- orthorhombic Sn₂Cu₃Ag₃ in Pmm2, #25: PBEsol a-axis length 4.476 angstrom, lattice constant b 5.794 angstrom, unit-cell parameter c 4.978 angstrom
- CoNi3Si8 in R-3m, As substituting for Si (site 3 of 4), 12.5% As: PBE a-axis length 3.844 angstrom, unit-cell parameter c 38.60 angstrom, average distance from the dopant site to its 4 nearest neighbors 2.442 angstrom, volumetric strain based on volume per atom 3.956 %